{"formula": "Sn3Ge4C", "sg": "P3m1", "case": "-1% uniaxial strain along [0001]", "xc": "r2SCAN meta-GGA", "density of states within about 0.2 eV of the Fermi energy [states/eV per atom]": 0.115, "E(ε) − E(0) [meV per atom]": 1.126, "uniaxial stress σ (positive in tension) [GPa]": -1.490}
{"formula": "Ti4C3Si", "sg": "Pmm2", "xc": "SevenNet-l3i5 (machine-learned potential)", "remark": "doubtful: it relaxed to a cell whose proportions differ from the given one's by over 8%", "lowest q = 0 optical phonon frequency ν_opt (minus sign if imaginary) [cm⁻¹]": 102.9}
{"formula": "Ga5BN6", "sg": "P3m1", "xc": "AM05", "average high-frequency dielectric constant": 5.695, "direction-averaged n(0)": 2.386, "n_e − n_o": -0.018}
{"formula": "rocksalt SrO", "xc": "TASK", "computed minimum direct band gap [eV]": 4.942, "measured": "smallest direct gap 5.79 eV (NaCl structure, 2 K, at X)"}
{"formula": "Y3GaAlN5", "sg": "R3m", "xc": "PBEsol0+SOC", "computed band gap [eV]": 3.26}
{"formula": "KBaP", "sg": "F-43m", "xc": "PET-OMat-S (machine-learned potential)", "atomic volume [A^3/atom]": 37.8}
{"formula": "BaYNO", "sg": "P4/mmm", "xc": "SCAN", "orientationally averaged effective hole mass (harmonic average) [m_0]": 0.244}
{"formula": "BaSrPt2As2", "sg": "P-3m1", "xc": "r2SCAN meta-GGA", "phonon-limited basal-plane resistivity at 300 K [μΩ cm]": 46.05, "phonon contribution to the c-axis resistivity at 300 K [μΩ cm]": 745.4, "EPC constant λ": 1.086, "electronic mean free path at T = 300 K [nm]": 2.444}
{"formula": "HfCuZn2", "sg": "F-43m", "xc": "GGA-PBEsol", "ρ(300 K) [μΩ cm]": 16.6}
{"formula": "Mo3Al5", "sg": "Cmmm", "case": "on the lattice of Ta3Al5", "xc": "r2SCAN meta-GGA", "density of states within about 0.2 eV of the Fermi energy [states/eV per atom]": 0.736}
{"formula": "beta-GaS", "sg": "P63/mmc", "case": "+3% uniaxial strain along [11-20], other dimensions held", "xc": "r2SCAN+D3(BJ)", "E(ε) − E(0) [meV per atom]": 7.071, "uniaxial stress σ (positive in tension) [GPa]": 3.405}
{"formula": "MgAl2SnO6", "sg": "R3", "case": "+0.5% biaxial strain in the (0001) plane", "xc": "HSE06 hybrid DFT", "computed minimum direct band gap [eV]": 5.156}